compound & space group & functional & result \\
\hline
monoclinic AgSbSO₂F₆ & #14 & r2SCAN+SOC & valence spin splitting 0.00 meV; valence spin splitting coefficient α 0.00 eV Å; conduction spin splitting 0.00 meV; conduction spin splitting coefficient α 0.00 eV Å \\
trigonal PtNaCsCl₆ & #149 & r2SCAN+SOC & valence spin splitting 54 meV; conduction spin splitting 13 meV \\
orthorhombic KCs₂F₃ & #71 & r2SCAN+SOC & valence spin splitting 0.00 meV; valence spin splitting coefficient α 0.00 eV Å; conduction spin splitting 0.00 meV; conduction spin splitting coefficient α 0.00 eV Å \\
triclinic C₂₃H₄₅N₃O₃ & #1 & r2SCAN+SOC & valence spin splitting 0.00 meV; conduction spin splitting 0.00 meV \\
trigonal CeAs₂O₆F₂ & #164 & r2SCAN+SOC & valence spin splitting 0.00 meV; valence spin splitting coefficient α 0.00 eV Å; conduction spin splitting 0.00 meV; conduction spin splitting coefficient α 0.00 eV Å \\
BaAg2SiTe3Se & Cm & r2SCAN+SOC & valence spin splitting 3 meV; valence spin splitting coefficient α 0.20 eV Å; conduction spin splitting 2 meV; conduction spin splitting coefficient α 0.16 eV Å \\
orthorhombic BeCa₂P₂ & #36 & r2SCAN+SOC & valence spin splitting 0.00 meV; valence spin splitting coefficient α 0.07 eV Å; conduction spin splitting 1 meV \\
triclinic TeO₂ & #2 & r2SCAN+SOC & valence spin splitting 0.00 meV; valence spin splitting coefficient α 0.00 eV Å; conduction spin splitting 0.00 meV; conduction spin splitting coefficient α 0.00 eV Å \\
rhombohedral SnSrSe₂ & #166 & r2SCAN+SOC & valence spin splitting 0.00 meV; valence spin splitting coefficient α 0.00 eV Å; conduction spin splitting 0.00 meV; conduction spin splitting coefficient α 0.00 eV Å \\
monoclinic Rb₄Mo₅O₁₅(SeO₃)₂·2H₂O & #5 & r2SCAN+SOC & valence spin splitting 0.00 meV; conduction spin splitting 2 meV \\
CsLiZrBr6 & P-31c & r2SCAN+SOC & valence spin splitting 0.00 meV; valence spin splitting coefficient α 0.00 eV Å; conduction spin splitting 0.00 meV; conduction spin splitting coefficient α 0.00 eV Å \\
monoclinic PdHg₂Rb₂Br₈ & #12 & r2SCAN+SOC & valence spin splitting 0.00 meV; valence spin splitting coefficient α 0.00 eV Å; conduction spin splitting 0.00 meV; conduction spin splitting coefficient α 0.00 eV Å \\
orthorhombic Ca₄N₂Te & #63 & r2SCAN+SOC & valence spin splitting 0.00 meV; valence spin splitting coefficient α 0.00 eV Å; conduction spin splitting 0.00 meV; conduction spin splitting coefficient α 0.00 eV Å \\
hexagonal Zn₂CuSr₂P₃ & #194 & r2SCAN+SOC & valence spin splitting 0.00 meV; valence spin splitting coefficient α 0.00 eV Å; conduction spin splitting 0.00 meV; conduction spin splitting coefficient α 0.00 eV Å \\
monoclinic Ra₂CaB₂O₆ & #12 & r2SCAN+SOC & valence spin splitting 0.00 meV; valence spin splitting coefficient α 0.00 eV Å; conduction spin splitting 0.00 meV; conduction spin splitting coefficient α 0.00 eV Å \\
C13H9BF2N2S & Cc & r2SCAN+SOC & valence spin splitting 0.00 meV; conduction spin splitting 0.00 meV \\
orthorhombic Sr₂SiO₄ & #70 & r2SCAN+SOC & valence spin splitting 0.00 meV; valence spin splitting coefficient α 0.00 eV Å; conduction spin splitting 0.00 meV; conduction spin splitting coefficient α 0.00 eV Å \\
monoclinic NbLiO₃ & #12 & r2SCAN+SOC & valence spin splitting 0.00 meV; valence spin splitting coefficient α 0.00 eV Å; conduction spin splitting 0.00 meV; conduction spin splitting coefficient α 0.00 eV Å \\
triclinic PtC₈H₁₂S₄ & #2 & r2SCAN+SOC & valence spin splitting 0.00 meV; valence spin splitting coefficient α 0.00 eV Å; conduction spin splitting 0.00 meV; conduction spin splitting coefficient α 0.00 eV Å \\
monoclinic TiRb₂HF₇ & #11 & r2SCAN+SOC & valence spin splitting 0.00 meV; valence spin splitting coefficient α 0.00 eV Å; conduction spin splitting 0.00 meV; conduction spin splitting coefficient α 0.00 eV Å \\
rhombohedral CaGeBr & #166 & r2SCAN+SOC & valence spin splitting 0.00 meV; valence spin splitting coefficient α 0.00 eV Å; conduction spin splitting 0.00 meV; conduction spin splitting coefficient α 0.00 eV Å \\
SrBi2Ta2O9 & I4/mmm & r2SCAN+SOC & valence spin splitting 0.00 meV; valence spin splitting coefficient α 0.00 eV Å; conduction spin splitting 0.00 meV; conduction spin splitting coefficient α 0.00 eV Å \\
orthorhombic CuAg₂Br₂Cl & #36 & r2SCAN+SOC & valence spin splitting 8 meV; conduction spin splitting 0.00 meV; conduction spin splitting coefficient α 0.06 eV Å \\
orthorhombic LaO₄N & #59 & r2SCAN+SOC & valence spin splitting 0.00 meV; valence spin splitting coefficient α 0.00 eV Å; conduction spin splitting 0.00 meV; conduction spin splitting coefficient α 0.00 eV Å \\
monoclinic ThK₃F₇ & #8 & r2SCAN+SOC & valence spin splitting 23 meV; valence spin splitting coefficient α 0.15 eV Å; conduction spin splitting 0.00 meV \\
cubic SrCl₂ & - & r2SCAN+SOC & valence spin splitting 0.00 meV; valence spin splitting coefficient α 0.00 eV Å; conduction spin splitting 0.00 meV; conduction spin splitting coefficient α 0.00 eV Å \\
triclinic C₂₅H₂₀N₂O₈ & #1 & r2SCAN+SOC & valence spin splitting 0.00 meV; conduction spin splitting 0.00 meV \\
Fr2RbInI6 & Fm-3m & r2SCAN+SOC & valence spin splitting 0.00 meV; valence spin splitting coefficient α 0.00 eV Å; conduction spin splitting 0.00 meV; conduction spin splitting coefficient α 0.00 eV Å \\
trigonal PdLi₂Rb₃F₉ & #164 & r2SCAN+SOC & valence spin splitting 0.00 meV; valence spin splitting coefficient α 0.00 eV Å; conduction spin splitting 0.00 meV; conduction spin splitting coefficient α 0.00 eV Å \\
CuAuGa2O4 & P-6m2 & r2SCAN+SOC & valence spin splitting 5 meV; valence spin splitting coefficient α 0.07 eV Å; conduction spin splitting 0.00 meV \\
RbAgCdS2 & Cmme & r2SCAN+SOC & valence spin splitting 0.00 meV; valence spin splitting coefficient α 0.00 eV Å; conduction spin splitting 0.00 meV; conduction spin splitting coefficient α 0.00 eV Å \\
CsNaCdCl4 & P21/m & r2SCAN+SOC & valence spin splitting 0.00 meV; valence spin splitting coefficient α 0.00 eV Å; conduction spin splitting 0.00 meV; conduction spin splitting coefficient α 0.00 eV Å \\